First-principles data

AlCl3/Si(111):CH3, with each top-layer Si bonded to a single CH3, coverage 0.87 per nm², intact
functional: r²SCAN+rVV10
remark: not checked against measurements; counts from the monomer, though the vapour can be largely dimers
E_ads (negative for stable adsorption): -0.60 eV

MoCl5 precursor or reactant on a dried a-SiO2 film surface with strained, exposed Si and 1.4 free OH/nm², coverage 0.69 per nm², intact
functional: HSE06-D3//r²SCAN+rVV10
remark: the same calculation in r2SCAN+rVV10 missed its lab check; one small patch, and a learned potential made the glass; the surface is metastable, as it has a lower form; at best metastable, as a reacted form is lower in r2SCAN+rVV10
E_ads (negative for stable adsorption): -1.08 eV